## Si(100)-(2×1), with one H on each dimer atom, etch step (*Si)2(*SiH)SiH + HCl(g) → (*Si)2SiHCl + *SiH2 (HCl breaking the Si-Si dimer bond; doped with P; P in place of a subsurface Si, two bonds from the site), 1.18 nm² cell
HSE06-D3(BJ)//r2SCAN+rVV10 results
remark: r2SCAN+rVV10 missed its lab check on barriers; a state is metallic, and so sensitive to the k-mesh; for very heavy doping, and the dopant's effect is uncertain by about 0.1 eV; its electronic state is in doubt
activation barrier (from the adsorbed state): 1.37 eV
transition-state energy (relative to the separated reactants): 1.19 eV
reverse barrier: 1.94 eV
overall barrier (largest rise from any state to a later one): 1.37 eV

## a-SiO2 surface, OH coverage 4.1 nm⁻², reaction O-H* + (O)2SiCl2* → (O)3SiCl* + HCl (later ligand exchange; following O-H* + SiCl4 → O-SiCl3* + HCl and then O-H* + O-SiCl3* → (O)2SiCl2* + HCl; the grafted Si is bonded to two O of the surface), 1.45 nm² slab cell
r2SCAN+rVV10 results
remark: this method missed its lab check on barriers; a higher saddle may lie on the way; may be largely strain; one patch of a glass that a learned potential made
activation barrier: 1.96 eV
reverse barrier (from the adsorbed products): 1.17 eV

## borophosphosilicate glass (Si28B6P4O75, B:P:Si = 3:2:14), reaction P-O + H2O → P-OH + H-O of one molecule with one P-O bond, at one 1.58 Å bond of the attacked PO4 unit, selected for low transition-state energy, the leaving O bridging 1 P and 1 Si at an angle of 131°
r2SCAN on r2SCAN+rVV10 geometries results
remark: barely checked against measurements; the glass is a bond-switching model; other bonds change too; probably about 0.2 eV too low, to judge by coupled cluster on molecules; the highest of 3 saddles; the H passes by way of another atom; includes the molecule's move from another atom, where it may react more easily; a higher saddle may lie on the way
activation barrier (from the molecule's lowest state beside the bond): 1.25 eV

## OH-covered amorphous InGaZnO4 (6.9 nm⁻²), etch step *Ga + *OH + HF(g) + H2O(g) → *Ga-F + H2O(g) + H2O(g) (HF turning OH into H2O, with H2O as the proton's relay, with its F going to Ga), lateral cell area of 1.16 nm²
r2SCAN+rVV10 results
remark: not checked against measurements; no saddle was found; one patch of a glass that a learned potential made; the barrier from the intact adsorbed state is unknown; the surface is metastable, as it has a lower form
activation barrier (from the start of the path): 0.00 eV
overall barrier (largest rise from any state to a later one, desorption included): 1.52 eV

## amorphous Si3N4 with 4.3 NH2 and 4.3 NH per 100 Å² of surface, reaction RuO4 → RuO4* (in which the surface's Si-N bond parts) at a full inhibitor layer of pivalic acid (bound by tBuCOOH + NH2* → C5H9O2* + NH3; 3.4 per nm²), lateral cell area: 1.16 nm²
optB88-vdW//r2SCAN+rVV10 results
remark: not checked against measurements; a structure isn't fully relaxed; from a constrained structure, not a true saddle; its edge-sharing tetrahedra may be unusually reactive; its electronic state is in doubt; one patch of a glass that a learned potential made; other bonds change too; the slab has a lower form
activation barrier (from the adsorbed state): 4.20 eV

## bare Ge(001)-2×1 surface, reaction SiCl2(g) → SiCl2* (addition to dangling bonds; the Si atom bridges the two sites) at neighbouring atoms of two dimers in one row (bare Ge and bare Ge), 2.56 nm² slab cell
r2SCAN+rVV10 results
remark: this method missed its lab check on barriers; no saddle was found
activation barrier (from the start of the path): 0.00 eV

## H-terminated Si(001)-(2×1), reaction H* + H* → H2(g) (recombinative desorption) at the two atoms of one dimer (Si-H and Ge-H), 2.36 nm² slab cell
r2SCAN+rVV10 results
remark: this method missed its lab check on barriers; a higher saddle may lie on the way; other bonds change too; the surface rearranged as it relaxed
activation barrier: 2.28 eV
reverse barrier (from the adsorbed products): 0.49 eV

## clean InP(110), reaction PH2C(CH3)3(g) → PHC(CH3)3* + H* (dissociative adsorption; PHC(CH3)3 goes to the In atom and H to the P atom) at two top atoms that surface each other across a trough (bare In and bare P), 1.47 nm² cell
r2SCAN+rVV10 results
remark: this method missed its lab check on barriers
activation barrier (from the adsorbed state): 0.67 eV
transition-state energy (relative to the separated reactants): -0.50 eV
reverse barrier: 0.11 eV

## uncovered Cu(111) surface, reaction SiMe3(NMe2) → SiMe3* + NMe2* (dissociative adsorption), 0.88 nm² slab cell
RPBE//r2SCAN+rVV10 results
remark: r2SCAN+rVV10 missed its lab check on barriers
activation barrier (from the adsorbed state): 2.22 eV
transition-state energy (relative to the separated reactants): 2.98 eV
reverse barrier: 1.25 eV
overall barrier (largest rise from any state to a later one): 2.98 eV

## amorphous Al2O3 with 7.2×10¹⁴ OH/cm², reaction CH3S* + H2 → MeSH + H* at a full inhibitor layer of methanethiol (bound by MeSH + OH* → CH3S* + H2O; 4.5 per nm²), lateral cell area: 1.11 nm²
r2SCAN+rVV10 results
remark: this method missed its lab check on layers' densities and losses; one patch of a glass that a learned potential made; the slab has a lower form
activation barrier (from the adsorbed state): 1.56 eV
transition-state energy (relative to the separated reactants): 1.47 eV
reaction energy (from the separated reactants to the adsorbed products): 0.63 eV
reaction energy (from the separated reactants to the separated products): 1.27 eV
desorption energy of the gaseous product: 0.64 eV

## stepped 4H-SiC(0001) surface with bilayer steps, H-terminated except at the reaction site, reaction SiH2Cl2(g) → SiHCl2* + H* (dissociative adsorption) at two neighbouring atoms of a step's edge (bare C and bare C), 2.62 nm² slab cell
r2SCAN+rVV10 results
remark: this method missed its lab check on barriers; a spin crossing wasn't calculated
activation barrier (from the adsorbed state): 0.23 eV
transition-state energy (relative to the separated reactants): -0.06 eV
reverse barrier: 3.55 eV
overall barrier (largest rise from any state to a later one): 0.23 eV

## (010) YF3 surface, ligand transfer F* + AlCl(CH3)2 → CH3* + AlFCl(CH3), which hands CH3 to a top Y atom (originally bonded to 8 F), lateral cell area of 1.66 nm²
rev-vdW-DF2//r2SCAN+rVV10 results
remark: r2SCAN+rVV10 missed its lab check on barriers; a higher saddle may lie on the way; a lower path may exist
activation barrier (from the adsorbed state): 1.47 eV
transition-state energy (relative to the separated reactants): 0.18 eV
reverse barrier (from the adsorbed products): 1.07 eV
overall barrier (largest rise from any state to a later one, desorption included): 2.22 eV

## a-SiBCN containing 8 at.% H (Si28B24N54C8H10 cell), reaction Si-N + H2 → Si-H + H-N of one molecule with one Si-N bond, bond with min. ETS among those tested
rev-vdW-DF2 on r2SCAN+rVV10 geometries results
remark: barely checked against measurements; the glass is a bond-switching model; this glass's gap and easiest reactions may be those of defects; probably about 0.2 eV too low, to judge by coupled cluster on molecules; the molecule may have easier ways to react
activation barrier (from the molecule's lowest state beside the bond): 1.10 eV

## pristine wurtzite ZnO(10-10), reaction HfCl3* → HfCl2* + Cl* (further dissociation; following HfCl4 → HfCl3* + Cl*; the grafted Hf is bonded to three O of the surface), 1.34 nm² slab cell
RPBE//r2SCAN+rVV10 results
remark: not checked against measurements
activation barrier: 0.16 eV
reverse barrier: 0.51 eV

## aminated monoclinic HfO2(001), with 3.8 bridging NH2 and 3.8 bridging OH per nm², etch step *Hf + *OH + HBr(g) → *Hf-Br + H2O(g) (HBr turning OH into H2O), 1.06 nm² cell
ωB97M-V//r2SCAN+rVV10 results
remark: not checked against measurements; a lower path may exist; the surface is metastable, as it has a lower form
activation barrier (from the adsorbed state): 0.15 eV
transition-state energy (relative to the separated reactants): -0.08 eV

## bare Mo(110), reaction MoOCl4 → MoOCl3* + Cl* at a full inhibitor layer of acetylacetone (enol) (bound by Hacac → C5H7O2* + ½ H2; 3.3 per nm²), 1.54 nm² cell
rev-vdW-DF2//r2SCAN+rVV10 results
remark: not checked against measurements; an unconfirmed saddle; the adsorbed precursor is ionized, so this holds only at about one per cell
activation barrier (from the adsorbed state): 1.08 eV

## hydrogenated amorphous silicon nitride (a-SiN:H, 20 at.% H, Si44N62H26 supercell), reaction Si-N + H2O → Si-OH + H-N of one molecule with one Si-N bond, 3-bond average, typical sites
rev-vdW-DF2 on r2SCAN+rVV10 geometries results
remark: barely checked against measurements; the glass is a bond-switching model; probably about 0.2 eV too low, to judge by coupled cluster on molecules; many such bonds gave no path; at some sites the attacked bond doesn't fully break
activation barrier (from the molecule's lowest state beside the bond): 1.91 eV

## Re(0001) with 3.8 Cl/nm² on the terrace, etch step *ReO3 + *Cl → ReO3Cl(g) (the Re is an adatom, and takes Cl from the terrace), lateral cell area of 1.05 nm²
r2SCAN+rVV10 results
remark: not checked against measurements; a higher saddle may lie on the way; other bonds change too
activation barrier: 1.63 eV
reverse barrier (from the adsorbed products): 1.43 eV
overall barrier (largest rise from any state to a later one, desorption included): 4.33 eV

## (0001)-oriented Ru with a (2×2) superstructure of hcp-bound O (one O per four surface Ru atoms), reaction H2 → H* + H* (with one H going to the surface's O), lateral cell area: 1.01 nm²
optB88-vdW//r2SCAN+rVV10 results
remark: r2SCAN+rVV10 missed its lab check on barriers
activation barrier (from the adsorbed state): 1.21 eV
transition-state energy (relative to the separated reactants): 0.75 eV

## amorphous Si2N2O with 1.7 NH2, 3.4 OH and 3.4 NH per nm², reaction O-H* + SiH4 → O-SiH3* + H2, 1.18 nm² cell
optB88-vdW//r2SCAN+rVV10 results
remark: r2SCAN+rVV10 missed its lab check on barriers; its edge-sharing tetrahedra may be unusually reactive; one patch of a glass that a learned potential made; the slab has a lower form
activation barrier (from the adsorbed state): 1.41 eV
transition-state energy (relative to the separated reactants): 1.06 eV

## TiN(111), with a full layer of O in the places of the next N, and H on one O in three, reaction O-H* + Hf(NO3)4 → O-Hf(NO3)3* + HNO3, 0.93 nm² cell
RPBE//r2SCAN+rVV10 results
remark: r2SCAN+rVV10 missed its lab check on barriers; a lower path may exist; includes a rearrangement of the surface
activation barrier (from the adsorbed state): 2.17 eV

## hexagonal La2O3(0001) hydroxylated to 10.0 OH/nm², reaction O-HfCl3* + H2O → O-HfCl2(OH)* + HCl (co-reactant's ligand exchange; following O-H* + HfCl4 → O-HfCl3* + HCl; the grafted Hf is bonded to one O and two OH of the surface), 1.20 nm² slab cell
rev-vdW-DF2//r2SCAN+rVV10 results
remark: r2SCAN+rVV10 missed its lab check on barriers; a higher saddle may lie on the way; a lower path may exist; the barrier may be largely the molecule's release from another site
activation barrier (from the adsorbed state): 1.54 eV
transition-state energy (relative to the separated reactants): 0.67 eV
reverse barrier (from an intermediate): 1.17 eV